When SiH3(NSi2H6) adsorbed on a full inhibitor layer of aniline (bound by aniline → C6H6N* + ½ H2; 2.7 per nm²) on bare W(110) slab (slab cell with a surface area of 1.48 nm²) is calculated with transition-state theory on r2SCAN+rVV10 (remark: not checked against measurements; it binds more strongly between the inhibitors; with estimated vibrations), the Arrhenius activation energy for molecular desorption (250 °C) is 0.54 eV, the base-10 logarithm of the Arrhenius A factor for non-dissociative desorption in s⁻¹ at 250 °C is 16.1, the log10 of the rate coefficient for molecular desorption in s⁻¹ at 150 °C is 9.7, the log10 of the rate coefficient for molecular desorption in s⁻¹ at 250 °C is 10.9 and the log10 of the rate coefficient for molecular desorption in s⁻¹ at 350 °C is 11.7.
When the reaction [C5H14NSi]* + HfCp2Me2 → Me* + [C5H14NSi]Hf(C5H5)2Me* (HfCp2Me2 = bis(cyclopentadienyl)dimethylhafnium) at a full inhibitor layer of (dimethylamino)trimethylsilane (bound by SiMe3(NMe2) → SiC5H14N* + ½ H2; 1.9 per nm²) on bare Ru(0001) slab (slab cell with a surface area of 1.57 nm²) is calculated with optB88-vdW//r2SCAN+rVV10 (remark: not checked against measurements), the energy of the adsorbed products relative to the separated reactants is 0.07 eV.
We ran transition-state theory on rev-vdW-DF2//r2SCAN+rVV10 on the reaction Mo(CO)6 → Mo(CO)5* + CO* at a full inhibitor layer of 1-octanethiol (bound by OctSH → C8H17S* + ½ H2; 5.6 per nm²) on clean TiN(100) (1.78 nm² supercell, gas pressure 10 Pa) (remark: not checked against measurements; from a constrained structure, not a true saddle; other bonds change too; with estimated vibrations) and found that its kB T² d ln k/dT for the reaction from the adsorbed state at 250 °C is 8.91 eV, its log10[k(250 °C)/s⁻¹] for the adsorbed precursor state reacting is -75.3 and its log10 of the reaction probability at 250 °C is -90.3.
When HfCl4 adsorbed on a full inhibitor layer of aniline (bound by aniline → aniline*; 3.3 per nm²), less one molecule per cell, on F-terminated amorphous HfO2 (6.7 F nm⁻²) (slab cell with a surface area of 1.19 nm²) is calculated with ωB97M-V//r2SCAN+rVV10 (remark: not checked against measurements; includes a rearrangement of the surface; it binds more strongly between the inhibitors; one patch of a glass that a learned potential made; the slab has a lower form), the adsorption energy of the intact molecule, negative when bound is -1.54 eV.
We ran r2SCAN+rVV10 on the reaction O-H* + Ru(EtCp)2 → O-Ru(EtCp)* + EtCpH (Ru(EtCp)2 = bis(ethylcyclopentadienyl)ruthenium) at a full inhibitor layer of (tert-butyl)(dimethylamino)dimethylsilane (bound by SiMe2(tBu)(NMe2) + H* → SiC6H15* + C2H7N; 2.1 per nm²) on a-SiO2 (4.1 OH/nm²) (slab cell with a surface area of 1.45 nm²) (remark: an unconfirmed saddle; one patch of a glass that a learned potential made; the slab has a lower form) and found that its net Bader charge of the reacting O atom at the TS is -1.57 e, its net Bader charge of the reacting H atom at the TS is 0.09 e, its net Bader charge of the reacting Ru atom at the TS is 0.78 e and its net Bader charge of the reacting C atom at the TS is -0.03 e.
When the reaction HfCl4 → HfCl3* + Cl* at a full inhibitor layer of isopropanol (bound by iPrOH → C3H7O* + ½ H2; 3.4 per nm²), less one molecule per cell, on bare Cu(111) slab (1.48 nm² supercell, gas pressure 10 Pa) is calculated with transition-state theory on r2SCAN+rVV10 (remark: not checked against measurements; a lower path may exist; the product can fall back, so it assumes a further step that takes 1 s; with estimated vibrations), the log10 of the net rate per site in s⁻¹ at 150 °C, ignoring competing reactions is -1.3, the log10 of the net rate per site in s⁻¹ at 250 °C, ignoring competing reactions is -3.2 and the log10 of the net rate per site in s⁻¹ at 350 °C, ignoring competing reactions is -4.7.
We ran transition-state theory on r2SCAN+rVV10 on the reaction O-H* + Ru(EtCp)(NC4H4) → O-Ru(EtCp)* + pyrrole (Ru(EtCp)(NC4H4) = (ethylcyclopentadienyl)(pyrrolyl)ruthenium) on amorphous MoO3 with 4.1 OH/nm² (model of the native oxide on Mo) (1.46 nm² supercell, gas pressure 10 Pa) (remark: this method missed its lab check on sticking probabilities; an upper limit; from a constrained structure, not a true saddle; one patch of a glass that a learned potential made; with estimated vibrations) and found that its log10[k(250 °C)/s⁻¹] for the adsorbed precursor state reacting is 7.2.
When the initial uptake of HfCl4 with no inhibitor on uncovered RuO2(110) compared with amorphous SiO2 having an OH density of 4.1 nm⁻² (gas-phase precursor at a pressure of 10 Pa) is calculated with transition-state theory on rev-vdW-DF2//r2SCAN+rVV10 (no better than guessing on published processes) (remark: this method missed its lab check on sticking probabilities; first steps on ideal surfaces, not a film's selectivity; one patch of a glass that a learned potential made; the slab has a lower form; this approach missed its lab check on selectivity; uptake on RuO2(110) may be too high), the log10 of the uptake rate on RuO2(110) over that on SiO2 at 150 °C is 0.1, the log10 of the uptake rate on RuO2(110) over that on SiO2 at 250 °C is 0.4 and the log10 of the uptake rate on RuO2(110) over that on SiO2 at 350 °C is 1.0.
We ran optB88-vdW//r2SCAN+rVV10 on the reaction Ru(tmm)(CO)3 → Ru(tmm)(CO)2* + CO (Ru(tmm)(CO)3 = tricarbonyl(trimethylenemethane)ruthenium) at a full inhibitor layer of aniline (bound by aniline → aniline*; 0.9 per nm²) on amorphous Al2O3 with 7.2 F per nm² (1.11 nm² cell) (remark: not checked against measurements; one patch of a glass that a learned potential made; the slab has a lower form) and found that its energy of the adsorbed products relative to the separated reactants is 0.68 eV and its energy of the separated products relative to the separated reactants is 0.96 eV.
When the reaction Mo(cht)(CO)3 → Mo(cht)(CO)2* + CO (Mo(cht)(CO)3 = tricarbonyl(cycloheptatriene)molybdenum) on Co native oxide surface model: wurtzite CoO(0001), 5.7 OH/nm², all bridging (slab cell with a surface area of 1.40 nm²) is calculated with r2SCAN+rVV10 (remark: not checked against measurements), the energy of the adsorbed products relative to the separated reactants is -0.38 eV, the energy of the separated products relative to the separated reactants is 0.65 eV, the reaction energy from the separated reactants to the separated products, with the surface annealed is -0.10 eV and the byproduct desorption energy, E_des is 1.02 eV.
When tricarbonyl(2,3-dimethylbutadiene)ruthenium adsorbed on distorted cubic TaN(100), bare (slab cell with a surface area of 1.54 nm²) is calculated with r2SCAN+rVV10 (remark: includes a rearrangement of the surface; its electronic state is in doubt; the adsorbed molecule has a nearly broken bond; the ideal slab's distortion is peculiar to this cell), the d(C_ads–Ta_surf), shortest is 2.20 Å, the d(O_ads–Ta_surf), shortest is 2.14 Å, the maximum Ru-C bond elongation upon adsorption is 47 % and the adsorbate net charge from Bader analysis is -1.98 e.
When the reaction Ru(dmbd)(CO)3 → Ru(dmbd)(CO)2* + CO (Ru(dmbd)(CO)3 = tricarbonyl(2,3-dimethylbutadiene)ruthenium) on Si(100)(2×1) saturated with one OH/H pair per dimer (all OH on one side of the row) (slab cell with a surface area of 1.18 nm²) is calculated with r2SCAN+rVV10 (remark: this method missed its lab check on barriers), the activation barrier from the adsorbed state is 1.72 eV and the TS energy relative to separated reactants is 1.01 eV.